First-principles data

Q: What does LDA give for L12 Cu3Zn (remark: doubtful: it includes the strain energy of another functional's geometry)?
A: The enthalpy of formation is -0.07 eV per atom.
Experiment gives Cu3Zn (phase not stated) a formation enthalpy of -30.1 kJ/mol (298 K).

Q: What does LDA give for Sc3As2 (space group Pnma) (remark: doubtful: it includes the strain energy of another functional's geometry)?
A: The enthalpy of formation is -1.28 eV per atom.

Q: What does MACE-MPA-0 (machine-learned potential) give for MnZrS3 (space group P2_1/m)?
A: The enthalpy of formation is -1.10 eV per atom.

Q: What does rMS-RPBEl give for Sc6AsP2Sb2Bi (space group C2/m) (remark: doubtful: it includes the strain energy of another functional's geometry)?
A: The enthalpy of formation is -1.17 eV per atom.

Task: estimate the HSE result for La3Cu2Zn7 (space group C2/m) (remark: doubtful: it includes the strain energy of another functional's geometry).
Answer: enthalpy of formation -0.30 eV per atom

Task: estimate the GGA-PBEsol result for Pd2Pt6Si (space group Immm).
Answer: enthalpy of formation -0.18 eV per atom

Task: estimate the r²SCAN result for PtCu8 (space group I4/mmm).
Answer: enthalpy of formation -0.07 eV per atom

Task: estimate the SOGGA result for Sr2Ag3In6 (space group P-62m) (remark: doubtful: it includes the strain energy of another functional's geometry).
Answer: enthalpy of formation -0.26 eV per atom

Q: What does r²SCAN give for HfTiSi (space group P4/nmm)?
A: The enthalpy of formation is -0.78 eV per atom.

Q: What does MACE-MPA-0 (machine-learned potential) give for Ca2Hg2Zn3S7 (space group Cm)?
A: The enthalpy of formation is -0.89 eV per atom.

Q: What does r²SCAN give for AgCu3Ni2Sn2 (space group R-3m)?
A: The enthalpy of formation is 0.02 eV per atom.

Q: What does PBEsol+D3(BJ) give for Cs2TlSb (space group Imm2) (remark: doubtful: it includes the strain energy of another functional's geometry)?
A: The enthalpy of formation is -0.34 eV per atom.

Task: estimate the HSE result for Hf3NiO (space group Cmcm) (remark: doubtful: it includes the strain energy of another functional's geometry).
Answer: enthalpy of formation -1.29 eV per atom

Task: estimate the MACE-MPA-0 (machine-learned potential) result for Ba4CuAgO8 (space group Cmmm).
Answer: enthalpy of formation -1.77 eV per atom

Q: What does r²SCAN+D3(BJ) give for Ca4PtAu (space group P4/mmm)?
A: The enthalpy of formation is -0.68 eV per atom.

Task: estimate the r²SCAN result for Ti2Rh3 (space group I4/mmm).
Answer: enthalpy of formation -0.76 eV per atom

Q: What does r²SCAN give for ordered RhAsTe0.25Se0.75 (space group R3)?
A: The enthalpy of formation is -0.62 eV per atom.

Task: estimate the MS0 result for SrAgCu2 (space group R3m) (remark: doubtful: it includes the strain energy of another functional's geometry).
Answer: enthalpy of formation -0.08 eV per atom

Q: What does r²SCAN give for ordered Zr0.5Ti1.5Ge (space group Fmm2)?
A: The enthalpy of formation is -0.64 eV per atom.

Task: estimate the HSE result for ordered Mg0.5Cd0.25Zn0.25O (space group Cm).
Answer: enthalpy of formation -1.97 eV per atom

Task: estimate the r²SCAN+D3(BJ) result for InSb5Te9 (space group P31m).
Answer: enthalpy of formation -0.17 eV per atom

Task: estimate the WC result for SrMg5Te2Se4 (space group C2) (remark: doubtful: it includes the strain energy of another functional's geometry).
Answer: enthalpy of formation -1.28 eV per atom

Task: estimate the r²SCAN+SOC result for ScAgGe (space group P-6m2) (remark: doubtful: it includes the strain energy of another functional's geometry).
Answer: enthalpy of formation -0.50 eV per atom

Task: estimate the BEEF-vdW result for Fe2PtNi6 (space group C2/m) (remark: doubtful: it includes the strain energy of another functional's geometry).
Answer: enthalpy of formation -0.06 eV per atom